DFT results

We ran PBE+D3(BJ) on 1T-titanium ditelluride (space group P-3m1, #164) and found that its density of states within about 0.2 eV of the Fermi level is 0.477 states/eV per atom and its mean Fermi velocity is 4.596 10⁵ m/s.

When PbGaPt6 (space group P4/mmm, #123) (+1.5% (100) biaxial strain) is calculated with PBE, the density of states within about 0.2 eV of the Fermi level is 0.540 states/eV per atom, the energy relative to the unstrained cell is 3.832 meV/atom and the mean in-plane stress, positive in tension is 2.318 GPa.